r2SCAN run on O at the Σ19 (116)[1-10] symmetric tilt grain boundary in bcc Mo, substituting for Mo 2.0 Å from the boundary plane, one solute atom per 0.61 nm² (remark: this method missed its lab check; the solute relaxes over 1 Å off that site) finished: solute binding energy relative to an interstitial site in bulk Mo, negative if bound = -1.53 eV